DFT results

crystal, space group, theory, average volume per atom [Å³ per atom]
In2Ga3BP6, "Pmm2, #25", hybrid DFT (HSE06), 20.4